First-principles data

| formula | space group | system | functional | remark | result |
|---|---|---|---|---|---|
| NaAl2S3I | Cm | - | DD-RSH-CAM | - | calculated minimum direct band gap 4.559 eV |
| AgNaAl2Te4 (silver sodium aluminum telluride) | I-4 | at the lattice parameters of AgCuAl2Te4 | HSE06 | - | calculated minimum direct band gap 2.976 eV |
| scheelite-type KTcO4 | I4_1/a | +0.8% isotropic strain within the (001) plane | HSE06 | - | calculated minimum direct band gap 4.795 eV |
| Ge2S3H2 | R-3 | pressure: 1.5 GPa | rev-vdW-DF2 | - | calculated minimum direct band gap 1.963 eV |
| NaZnP (sodium zinc phosphide) | P-6m2 | - | r2SCAN+D3(BJ)+SOC | - | calculated minimum direct band gap 1.484 eV |
| Sc3CuSiS7 | P6_3 | +2.25% shear deformation between [1-100] and [11-20] | SCAN+rVV10 | - | calculated minimum direct band gap 1.909 eV |
| Pb3MgSe4 (lead magnesium selenide) | R-3m | under uniaxial strain of +1.5% in the [1-100] direction | r2SCANh | - | calculated minimum direct band gap 1.158 eV |
| PbTiAs2O8 | C2/m | on the lattice of BaTiAs2O8 | DD-PBE0 | - | calculated minimum direct band gap 4.846 eV; median energy of optical excitations 9.207 eV |
| CdPb4Te2Se3 | Cm | - | HSE06 | - | calculated minimum direct band gap 1.310 eV |
| TiBr2Cl | Amm2 | +0.5% isotropic strain within the (100) plane | LDA | - | calculated minimum direct band gap 0.203 eV |
| In2O2ClBr | Pmm2 | at the lattice parameters of Tl2O2ClBr | GW (G0W0 from HSE06) | - | calculated minimum direct band gap 4.693 eV |
| Ge6Se5Te | C2/m | - | TM | doubtful: the gap is so narrow that the bands may be crossed or inverted | calculated minimum direct band gap 0.092 eV |